Q: What does transition-state theory on r2SCAN+rVV10 give for an isolated W adatom on Cu(111) whose top layer contains Sn at a fraction of 1/4 (remark: not checked against measurements; the adatom is metastable, as it's lower once it enters or rearranges the surface; functionals disagree on its spin; the added element's arrangement is assumed; the prefactor is assumed, and may be tenfold off)?
A: The rate per path of exchange with a surface atom (25 °C) is 9.8e-05 s⁻¹, the rate per path of exchange with a surface atom (100 °C) is 0.19 s⁻¹, the rate per path of exchange with a surface atom (250 °C) is 1100 s⁻¹ and the rate per path of exchange with a surface atom (400 °C) is 130000 s⁻¹.

Task: estimate the transition-state theory on RPBE with r2SCAN+rVV10's prefactor result for an isolated Co adatom on Al(111) whose top layer contains Ag at a fraction of 1/4 (remark: not checked against measurements; the adatom is metastable, as it's lower once it enters or rearranges the surface; functionals disagree on its spin; the added element's arrangement is assumed; the prefactor is assumed, and may be tenfold off).
Answer: rate per path of exchange with a surface atom (25 °C) 520000 s⁻¹, rate per path of exchange with a surface atom (100 °C) 1.2e+07 s⁻¹, rate per path of exchange with a surface atom (250 °C) 4.4e+08 s⁻¹ and rate per path of exchange with a surface atom (400 °C) 3.3e+09 s⁻¹

Q: What does transition-state theory on RPBE with r2SCAN+rVV10's prefactor give for a single Ti adatom on Au(111) (remark: the same calculation in r2SCAN+rVV10 missed its lab check on barriers; the adatom is metastable, as it's lower once it enters or rearranges the surface; the prefactor is assumed, and may be tenfold off; only a scale, as the barrier is under 3 kT)?
A: The rate per path of exchange with a surface atom (250 °C) is 2.1e+11 s⁻¹ and the rate per path of exchange with a surface atom (400 °C) is 3.8e+11 s⁻¹.